Computed values

According to LDA, ordered In₀.₈Ga₀.₂As₀.₂Sb₀.₈ in Imm2, orthorhombic (remark: doubtful: it includes the strain energy of another functional's geometry) has a ΔEf of -0.11 eV per atom.

According to MACE-MPA-0 (machine-learned potential), Sc5RhAg4 in P4/mmm has a ΔEf of -0.43 eV per atom.

According to vdW-DF, ScTaS₄ in P2/m, monoclinic has a ΔEf of -1.60 eV per atom.

At the r2SCAN level, SrRuPF in P4/nmm, tetragonal shows a ΔEf of -2.27 eV per atom.

At the optB88-vdW level, Ti2PdSi2 in P4/mbm (remark: doubtful: it includes the strain energy of another functional's geometry) shows a ΔEf of -0.69 eV per atom.

According to r2SCAN+D3(BJ)+SOC, MgI₂ in P3m1, trigonal has a ΔEf of -1.46 eV per atom. As measured, MgI2 (P-3m1) has a formation enthalpy of -364 kJ/mol (298 K).

According to r2SCAN, MgAl₂S₄ in I-42m, tetragonal has a ΔEf of -1.39 eV per atom.

At the HSE06 level, ZnSb₂ in P4₃2₁2, tetragonal shows a ΔEf of -0.11 eV per atom.

According to SevenNet-0 (machine-learned potential), Ti₃CoRu₂Si₃ in Amm2, orthorhombic has a ΔEf of -0.87 eV per atom.

According to AM05, Sc₂MnCo₂Al in C2/m, monoclinic (remark: doubtful: it includes the strain energy of another functional's geometry) has a ΔEf of -0.35 eV per atom.

According to WC, MgZnHfO₄ in Cm, monoclinic has a ΔEf of -2.73 eV per atom.

At the r2SCAN level, V₂Co₂Zn in P4/mbm, tetragonal shows a ΔEf of -0.03 eV per atom.

At the HSE06 level, MgHgZn2SeS3 in Cm shows a ΔEf of -0.91 eV per atom.

At the r2SCAN level, YPtSn in P-62m, hexagonal shows a ΔEf of -1.20 eV per atom.

According to PBEsol, Pt10CdSbSi2 in I4/mmm has a ΔEf of -0.47 eV per atom.

According to MACE-MPA-0 (machine-learned potential), TiNi3Si8 in R-3m has a ΔEf of -0.34 eV per atom.

According to HSE06, ScPd₄Au₃ in I4/mmm, tetragonal (remark: doubtful: it includes the strain energy of another functional's geometry) has a ΔEf of -0.59 eV per atom.

According to LDA, Pt3Sn2 in Pnma (remark: doubtful: it includes the strain energy of another functional's geometry) has a ΔEf of -0.38 eV per atom.

According to MS-B86bl, NiBiTe in Pmn2₁, orthorhombic (remark: doubtful: it includes the strain energy of another functional's geometry) has a ΔEf of -0.18 eV per atom.

According to HSE06, Au₈ZnAl₂ in P-1, triclinic (remark: doubtful: it includes the strain energy of another functional's geometry) has a ΔEf of -0.24 eV per atom.

At the OFR2 level, Hf₄RhIn in P4/mmm, tetragonal (remark: doubtful: it includes the strain energy of another functional's geometry) shows a ΔEf of -0.41 eV per atom.

According to r2SCAN+rVV10, LaZnSi in P6₃/mmc, hexagonal has a ΔEf of -0.73 eV per atom.

At the r2SCAN+D3(BJ) level, Ir₂O₂F₃ in C2/c, monoclinic shows a ΔEf of -1.28 eV per atom.

According to r2SCAN, MnV₅B₈ in C2, monoclinic has a ΔEf of -0.79 eV per atom.

At the PBEsol level, TiVCoAl in F-43m, cubic shows a ΔEf of -0.32 eV per atom.

At the PBEsol level, Y₅Te in P4/mmm, tetragonal shows a ΔEf of -0.39 eV per atom.

At the HSE06 level, Ni₅In in Cmmm, orthorhombic (remark: doubtful: it includes the strain energy of another functional's geometry) shows a ΔEf of -0.06 eV per atom.

According to r2SCAN, Cs2RuF2Br4 in I4/mmm has a ΔEf of -1.75 eV per atom.

At the HSE06+D3(BJ) level, HfZr₂S₂Te₃Se in Cm, monoclinic shows a ΔEf of -1.37 eV per atom.

According to r2SCAN, B20 CrGe in P213 (remark: doubtful: it includes the strain energy of another functional's geometry) has a ΔEf of 0.14 eV per atom.

According to HSE06, Ba₂Zn₂Al in C2/m, monoclinic (remark: doubtful: it includes the strain energy of another functional's geometry) has a ΔEf of -0.17 eV per atom.

According to r2SCAN+rVV10+SOC, Ta₃Al₂C in P4₁32, cubic (remark: doubtful: it includes the strain energy of another functional's geometry) has a ΔEf of -0.55 eV per atom.